Simulation summary

With r2SCAN+rVV10, we obtain for the reaction MoO2(acac)2 → C10H13MoO6* + H* (by C-H scission, on the surface's metal atoms; MoO2(acac)2 = bis(acetylacetonato)dioxomolybdenum) on bare cubic TaN(100), distorted (1.54 nm² cell) (remark: this method missed its lab check on barriers; crowded by its periodic images; its electronic state is in doubt; other bonds change too; the ideal slab's distortion is peculiar to this cell) a largest local barrier along the path, from an on-path minimum of 0.75 eV.
With rev-vdW-DF2//r2SCAN+rVV10, we obtain for the reaction C6H6N* + H* → aniline at a full inhibitor layer of aniline (bound by aniline + OH* → C6H6N* + H2O; 4.9 per nm²) on hydroxylated w-ZnO(0001) with 5.6 bridging OH nm⁻² (1.44 nm² cell) (remark: r2SCAN+rVV10 missed its lab check on layers' densities and losses; the polar slab has an unscreened field) a largest local barrier along the path, from an on-path minimum of 1.80 eV and a reaction energy for desorption of the gaseous product of 0.67 eV.